Simulation summary

We ran r²SCAN ΔSCF on an O atom (neighbours In at 2.16 Å (which has 6 O), In at 2.19 Å (6 O), In at 2.20 Å (4 O), In at 2.24 Å (6 O); 3.47 Å from the defect) at interstitial H (charge -1; as H on metal; nearest metals Zn at 1.8 Å, In at 1.8 Å, In at 2.6 Å, In at 3.2 Å and Ga at 3.3 Å) in InGaZnO4 with an amorphous structure (remark: not checked against measurements; a learned potential made the glass; usually not the lowest form at this charge; includes a lasting rearrangement of the glass; without the cell's charged background, about 0.2 eV higher per unit of positive charge) and found that its O 1s chemical shift in binding energy, referenced to the average of all O sites in the defect-free film is -0.55 eV.